DFT results

* KSrBe2(BO3)2F (P6_3/m): r2SCAN main component Vzz of the EFG tensor at K -1.35 ×10²¹ V/m², η of the EFG at K 0.00, abs(CQ) for K 1.97 MHz, maximum potassium nuclear quadrupole resonance (NQR) frequency 0.986 MHz, main component Vzz of the EFG tensor at Sr -7.35 ×10²¹ V/m², η of the EFG at Sr 0.00
* C14H11LiO4 (P-1): r²SCAN+rVV10 main component Vzz of the EFG tensor at Li 0.026 ×10²¹ V/m², η of the EFG at Li 0.83, abs(CQ) for Li 0.025 MHz, maximum lithium nuclear quadrupole resonance (NQR) frequency 0.014 MHz